Simulation summary

Within RPBE//r2SCAN+rVV10, the reaction N-H* + SiH3(NsBu2) → N-SiH3* + HNsBu2 (first ligand exchange; NsBu2 = di-sec-butylamido) on NH2/NH-terminated β-Si3N4(0001) (6.0 and 6.0 nm⁻², respectively) (cell area 1.50 nm²) (remark: r2SCAN+rVV10 missed its lab check on barriers) is found to have a transition-state energy above the adsorbed reactants of 1.44 eV, an E(TS) − E(separated reactants) of 2.11 eV, an activation barrier for the reverse reaction, starting from the adsorbed products of 1.77 eV and an effective barrier with desorption included (largest climb from any state to a later one along the reaction path) of 2.11 eV.

The reaction O-H* + TiCp(OMe)3 → O-Ti(C5H5)(OMe)2* + MeOH (first ligand exchange) on α-cristobalite SiO2(101) with 4.9 single silanols per nm² (1.63 nm² cell) was studied in rev-vdW-DF2//r2SCAN+rVV10 (remark: r2SCAN+rVV10 missed its lab check on barriers), where its transition-state energy above the adsorbed reactants equals 0.49 eV, its E(TS) − E(separated reactants) equals -0.73 eV, its activation barrier for the reverse reaction, starting from the adsorbed products equals 0.60 eV and its effective barrier with desorption included (largest climb from any state to a later one along the reaction path) equals 0.63 eV.

Within rev-vdW-DF2//r2SCAN+rVV10, the reaction B(CH3)3(g) → B(CH3)2* + CH3* (dissociative adsorption) at the two atoms of one dimer (bare Si and bare Si) on otherwise H-covered 3C-SiC(001)-2×1 (1.52 nm² cell) (remark: r2SCAN+rVV10 missed its lab check on barriers; a lower path may exist) is found to have a transition-state energy relative to the adsorbed state of 0.14 eV, an apparent barrier referenced to separated reactants of -0.38 eV, a reverse barrier from an intermediate of 2.02 eV and an overall energy barrier (largest rise from any state to a later one) of 0.14 eV.

The reaction O-H* + ZrCp(NMe2)3 → O-Zr(C5H5)(NMe2)2* + HNMe2 (first ligand exchange) on chlorinated α-Al2O3(0001) with 5.1 terminal Cl/nm² and 5.1 bridging OH/nm² (1.37 nm² supercell) was studied in r2SCAN+rVV10 (remark: this method missed its lab check on barriers; a higher saddle may lie on the way; a lower path may exist; the saddle covers only a later part of the step), where its ΔE‡ (from an intermediate) equals 4.51 eV and its apparent barrier referenced to separated reactants equals 1.73 eV.